Computed values

Within r2SCAN, the 121Sb Mössbauer spectrum of NiSbTe (space group Pmn2<sub>1</sub>, no. 31) is found to have a Sb isomer shift δ (vs. InSb) of -2.02 mm/s, an e²qQ for Sb of -10.78 mm/s, an electric field gradient (EFG) V<sub>zz</sub> at antimony nuclei of 24.6 ×10²¹ V/m² and a quadrupole asymmetry parameter for antimony of 0.03.